Simulation summary

[r2SCAN meta-GGA] 3C-SiC, H_i-C_Si, in its lowest form at each charge (remark: not checked against measurements): relaxation volume ΔV_rel of the +1 charge state, Fermi energy at the valence band edge = -3.5 Å^3, relaxation volume ΔV_rel of the +1 charge state, Fermi energy at the conduction band edge = -4.0 Å^3, biaxial strain coefficient of the formation energy ((001) plane, tensile strain positive) in charge state +1, Fermi energy at the valence-band maximum = 67 meV/%, dE_f/dε for uniaxial stress ∥ [110] (ε > 0 in tension, q = +1, E_F = E_VBM, min. over orientations) = -41 meV/%, maximum strain derivative of the defect formation energy over orientations, uniaxial tension along [110], charge state +1, Fermi level at the VBM = 112 meV/%